Simulation summary

Compound	Symmetry	Method	Remark	Electron band mass [m_0]
Li2TeBr6	R-3, No. 148	rVV10	-	0.99
CaMgTl2Br5Cl	P1, No. 1	PBEsol	doubtful	0.66
Ga2S2Te	Cc, No. 9	r²SCAN+SOC	-	0.31
TiSn2C3	P6_3mc, No. 186	r2SCAN	-	0.71